When CuCoLaLi [C2, monoclinic] is calculated with LDA, the density of states N(E) averaged over approximately E_F ± 0.4 eV is 0.593 states/eV per atom. When Ru2YGeP [I4mm, tetragonal] is calculated with HSE06, the density of states N(E) averaged over approximately E_F ± 0.4 eV is 0.267 states/eV per atom. We ran r2SCAN+rVV10 on Sn3Co6TiZr2 [Immm, orthorhombic] and found that its density of states N(E) averaged over approximately E_F ± 0.4 eV is 0.260 states/eV per atom, its electron spin polarization in an energy window around E_F is 57.35 % and its maximum atom-resolved spin moment is 1.244 μB. We ran r²SCAN on Ta6NiPt [Pm-3] (remark: doubtful: the average over energy may be far from the value at the Fermi level itself, and can even change the other way) and found that its density of states N(E) averaged over approximately E_F ± 0.4 eV is 0.936 states/eV per atom. We ran PBEsol on Ba3PtAu2As3 [R32] and found that its density of states N(E) averaged over approximately E_F ± 0.4 eV is 0.269 states/eV per atom, its isotropic shear modulus μ (Hill approximation) is 31.99 GPa, its Hill Young's modulus E_H is 82.23 GPa, its largest normal-mode wavenumber at the simulation cell's Brillouin-zone center is 207.8 cm^-1, its enthalpy of mixing ΔH_mix from the P-6m2 end members BaAuAs and BaPtAs is -11.57 meV/atom and its Voigt-Reuss-Hill Poisson ratio ν_VRH is 0.285. When TaZr3C [Pm-3m, cubic] is calculated with HISS, the density of states N(E) averaged over approximately E_F ± 0.4 eV is 0.807 states/eV per atom. When In4PAs3 [C2/m] is calculated with BEEF-vdW, the density of states N(E) averaged over approximately E_F ± 0.4 eV is 0.537 states/eV per atom. When CuRu2Co [P4/mmm, tetragonal] is calculated with r²SCAN, the density of states N(E) averaged over approximately E_F ± 0.4 eV is 1.163 states/eV per atom, the electron spin polarization in an energy window around E_F is 5.91 % and the maximum atom-resolved spin moment is 1.448 μB. We ran LDA on InV2Nb [P4/mmm, tetragonal] and found that its density of states N(E) averaged over approximately E_F ± 0.4 eV is 0.855 states/eV per atom and its enthalpy of mixing ΔH_mix from the P4/mmm end members Nb3In and V3In is 39.20 meV/atom. We ran PBEsol on Pt3NiLa4Si4 [C2, monoclinic] (under 1 GPa) and found that its density of states N(E) averaged over approximately E_F ± 0.4 eV is 0.702 states/eV per atom. We ran optPBE-vdW on HfTi4ZrN6 [P3m1, trigonal] and found that its density of states N(E) averaged over approximately E_F ± 0.4 eV is 0.413 states/eV per atom. When TaSn3S5Se3 [Pm] is calculated with optB88-vdW, the density of states N(E) averaged over approximately E_F ± 0.4 eV is 0.197 states/eV per atom.